Within r2SCAN, Cd5Zn3Se4S4 (P-4) is found to have a ΔEf of -0.82 eV/atom.
Within r2SCAN, Nb2Rh6B (Fm-3m) is found to have a ΔEf of -0.57 eV/atom.
Li2CuAg2Al (I4/mmm) was studied in r2SCAN, where its ΔEf equals -0.18 eV/atom.
Within r2SCAN, ScIrAs (P-62m) is found to have a ΔEf of -1.07 eV/atom.
Mg4ReN5 (I-4) was studied in r2SCAN, where its ΔEf equals -0.81 eV/atom.
lithium hexafluoroplatinate(IV) (P-31m) was studied in r²SCAN+rVV10, where its ΔEf equals -2.31 eV/atom.
Zr7Zn2Te2 (C2/m) was studied in r2SCAN, where its ΔEf equals -0.51 eV/atom.
Within r²SCAN+D4, Bi4Ge5Te11 (Cm) is found to have a ΔEf of -0.15 eV/atom.
Within r²SCAN+rVV10, Ag2SnTe3 (Cc) is found to have a ΔEf of -0.12 eV/atom.
Within r²SCAN+rVV10, HfZrO2S2 (R-3m) is found to have a ΔEf of -2.78 eV/atom.
Within r2SCAN, TlBa2O3Br (P6_3/mmc) is found to have a ΔEf of -2.14 eV/atom.
Within r2SCAN, ferrous oxide (P4_2/mmc) is found to have a ΔEf of -1.26 eV/atom. Experiment gives FeO (Fm-3m) a formation enthalpy of -272 kJ/mol.
Rb2K7Cl11 (P-1) was studied in r²SCAN+rVV10, where its ΔEf equals -2.06 eV/atom.
NaAgPdBr6 (R3) was studied in r²SCAN+rVV10, where its ΔEf equals -0.67 eV/atom.
Within r2SCAN, CdCrO3(SO4) (P-1) is found to have a ΔEf of -1.56 eV/atom.
LiFeF3 (P-1) was studied in PBE, where its ΔEf equals -2.32 eV/atom.